Calculated properties

r2SCAN+rVV10 predicts that GaCr3VTe8 in R3m (at 600 K) (remark: metallic, and in good metals electrons carry most of the heat; the lattice part leaves out scattering by electrons, so may be too high) has a lattice thermal conductivity (a) of 0.67 W/(m K), a lattice thermal conductivity (b) of 0.67 W/(m K) and a lattice thermal conductivity (c) of 0.73 W/(m K).
DFT (r2SCAN) gives BeCdSn₂P₄ in #82 a hole Frohlich coupling of 0.203, a hole polaron binding of 8.2 meV, a hole polaron mass of 0.34 m_e and a mean longitudinal polar phonon of 40 meV.